Computed values

monoclinic ordered SnS$_{0.75}$Se$_{1.25}$ [Pm, No. 6], nanosheet, 2 layers
functional: PBE+D3(BJ)
remark: doubtful
electron effective mass m*: 0.34 mₑ

tetragonal ordered ZnS$_{0.8}$Te$_{0.2}$ [I$\bar{4}$m2, No. 119]
functional: optB86b-vdW
electron effective mass m*: 0.15 mₑ